Compound, Case, Functional, Remark, d(Ti–Cl) at the transition state for the bond being cleaved [Å], "Imaginary frequency of the transition state (magnitude, rigid slab) [cm⁻¹]", Transition-state net Bader charge of the adsorbate [e], ZPE correction to the forward barrier [eV]
reaction Ti(N(CH3)2)2Cl2* → Ti(N(CH3)2)2Cl* + Cl* on Al-terminated γ-TiAl(110) precovered with 3.7 N(CH3)2 per nm², 1.37 nm² cell, rev-vdW-DF2, "the program warned about an electronic state; the layer rearranges into a higher form than its reference, and a lower one may exist", 3.18, 37, -1.28, 0.07